Calculated properties

| compound | case | method | remark | thermochemical threshold energy at 0 K [eV] |
|---|---|---|---|---|
| gas-phase dissociative electron attachment e⁻ + YEt2(NH2) → YEt(NH2)⁻ + C2H5 | - | PBE0-D3(BJ)//ωB97X-D3(BJ) | not checked against measurements | 1.86 |
| reaction TaCl4(OSiH3)(g) + e⁻ → TaCl3(OSiH3)⁻(g) + Cl(g) | - | CCSD(T)//ωB97X-D3(BJ) | not checked against measurements | 2.00 |
| reaction NbCl5(NH3)(g) + e⁻ → NbCl4(NH3)⁻(g) + Cl(g) | - | CCSD(T)//ωB97X-D3(BJ) | not checked against measurements; a large triples correction | 0.67 |
| gas-phase dissociative electron attachment e⁻ + SnH3(hmds) → SnH2(hmds)⁻ + H | hmds: bis(trimethylsilyl)amido | PBE0-D3(BJ)//ωB97X-D3(BJ) | not checked against measurements | 0.78 |
| the gas-phase dissociative ionization e⁻ + Pt(CO)3(PMe3) → Pt(CO)3⁺ + PMe3 + 2 e⁻ | - | ωB97M-V//ωB97X-D3(BJ) | not checked against measurements; far from the other functionals | 9.60 |
| gas-phase dissociative ionization e⁻ + InF3(SMe2) → InF3⁺ + Me2S + 2 e⁻ | - | CCSD(T)//ωB97X-D3(BJ) | not checked against measurements | 14.54 |
| the gas-phase ion-pair formation e⁻ + CuF(hfac) → CuF⁺ + hfac⁻ + e⁻ | hfac: hexafluoroacetylacetonato | r²SCAN-D4//ωB97X-D3(BJ) | not checked against measurements | 9.96 |
| gas-phase dissociative ionization e⁻ + TiCl3(dmp) → TiCl2(dmp) + Cl⁺ + 2 e⁻ | dmp: 3-dimethylaminopropyl | ωB97M-V//ωB97X-D3(BJ) | not checked against measurements | 16.42 |